Simulation summary

crystal	case	functional	remark	overall reaction energy per atom removed [eV]
amorphous HfO2 with 6.7 F per nm²	reaction Hf* + 4 F* + 2 CO(g) → Hf vacancy + HfF4(CO)2(g) at a top Hf atom (originally bonded to 5 F and 1 O), 1.19 nm² cell	r²SCAN+rVV10	not checked against measurements; one patch of a glass that a learned potential made; the surface is metastable, as it has a lower form	3.66